crystal, system, theory, remark, result
Al2O3/Al0.25Ga0.75N(0001) interface with a nearby oxygen vacancy, "1.1 Å deep in a-Al2O3 on N-face Al0.25Ga0.75N (000-1), interface 2", TASK, one site in one model; a metastable level in HSE06; the glass itself may hold the carrier; the defect moves or rebonds away from this site; the same calculation in HSE06 missed its lab check, thermodynamic charge-state transition energy (+1/0) from the valence band top of Al0.25Ga0.75N 0.97 eV
a Ga dangling bond (backed by three N) with Si in place of the Ga near the interface of SiO2 on the polar faces of Al0.25Ga0.75N, "0.6 Å into the Al0.25Ga0.75N from interface 1, the metal face, (0001), of Al0.25Ga0.75N against SiO2", r2SCAN, one site in one model; one charge is only metastable; the defect moves or rebonds away from this site; the same calculation in HSE06 missed its lab check, thermodynamic charge-state transition energy (0/-1) from the valence band top of Al0.25Ga0.75N 3.38 eV; thermodynamic charge-state transition energy (0/-2) from the valence band top of Al0.25Ga0.75N 3.44 eV; thermodynamic charge-state transition energy (-1/-2) from the valence band top of Al0.25Ga0.75N 3.49 eV